At the PBE level, the (0001) surface plane of 1T-niobium(IV) sulfide (space group No. 164) shows a work function of 5.37 eV.
According to PBE, the (111) surface plane of L12 TiNi3 (nonmagnetic calculation) has a work function of 4.87 eV.
At the r2SCAN level, the (0001) surface of TbAlCH (space group R-3m) shows a work function of 3.23 eV.
At the PBE level, the (211) surface plane of CsCl-type ScPd shows a work function of 3.37 eV.